First-principles data

ordered Sn<sub>0.25</sub>Ge<sub>0.75</sub> (P-4m2, tetragonal) (+1% biaxial strain in the (100) plane) was studied in DFT (PBE), where its volume per atom equals 27.3 Å^3/atom.
Within PET-OMat-S (machine-learned potential), SrTi2SnO6 (P4/mmm) (at 4.5 GPa) is found to have a volume per atom of 12.0 Å^3/atom.